Calculated properties

formula	case	functional	remark	energy relative to the perovskite phase [meV per formula unit]
RbNbO3 in its ilmenite form	stress-free	HSE06 on r2SCAN+rVV10 geometries	not checked against measurements; the perovskite cell is probably only metastable; the ilmenite-type cell's phonons weren't tested	-271.9